Simulation summary

Crystal, Case, Theory, Remark, Result
"biaxially strained Cl-covered Si(001)-(2×1), ε = −3.0%", "reaction SiH4(g) + Cl* → H* + SiH3Cl(g) (exchange with a surface group; the two bonds swap partners) at a surface Si atom, 2.22 nm² supercell", transition-state theory on r2SCAN+rVV10, not checked against measurements, "log10(rate/s⁻¹) per free site from the gas at 1 Torr, 400 °C -9.2; log10(rate/s⁻¹) per free site from the gas at 1 Torr, 600 °C -6.4; log10(rate/s⁻¹) per free site from the gas at 1 Torr, 800 °C -4.6; log10(rate/s⁻¹) per free site from the gas at 1 Torr, 1000 °C -3.3"
amorphous SiO₂ slab terminated with OH at an areal density of 4.1 nm⁻², "etch step (*O)3SiF + CF2(g) → (*O)2SiF-CF2-*O (CF2 inserting into the Si-O back bond), at a site with one Si that starts bonded to F at 1.56, O at 1.61, O at 1.62 and O at 1.63 Å, whose 1.61 Å bond breaks, 1.45 nm² cell", transition-state theory on HSE06-D3(BJ)//r2SCAN+rVV10 with a CCSD(T) cluster correction, "r2SCAN+rVV10 missed its lab check on barriers; one patch of a glass that a learned potential made; one site of one small amorphous model; the surface is metastable, as it has a lower form", log10(r/s⁻¹) for barrier crossing per vacant site from the gas at 1 Torr and 25 °C -9.9; log10(r/s⁻¹) for barrier crossing per vacant site from the gas at 1 Torr and 250 °C -5.4; log10(r/s⁻¹) for barrier crossing per vacant site from the gas at 1 Torr and 600 °C -2.9; common logarithm of the rate coefficient in s⁻¹ for crossing the barrier from the adsorbed state at 25 °C -4.6; common logarithm of the rate coefficient in s⁻¹ for crossing the barrier from the adsorbed state at 250 °C 2.0; common logarithm of the rate coefficient in s⁻¹ for crossing the barrier from the adsorbed state at 600 °C 5.5
otherwise H-covered Si(001)-2×1, "reaction PH3(g) → PH2* + H* (dissociative adsorption) at the two atoms of one dimer (bare Ge and bare Ge), 2.36 nm² cell", transition-state theory on RPBE//r2SCAN+rVV10, r2SCAN+rVV10 missed its lab check on barriers, "log10(rate/s⁻¹) per free site from the gas at 1 Torr, 400 °C -0.7; log10(rate/s⁻¹) per free site from the gas at 1 Torr, 600 °C 0.1; log10(rate/s⁻¹) per free site from the gas at 1 Torr, 800 °C 0.6; log10(rate/s⁻¹) per free site from the gas at 1 Torr, 1000 °C 0.9; log10 of the rate coefficient in s⁻¹ for crossing the barrier out of the adsorbed state at 400 °C 7.0; log10 of the rate coefficient in s⁻¹ for crossing the barrier out of the adsorbed state at 600 °C 8.2"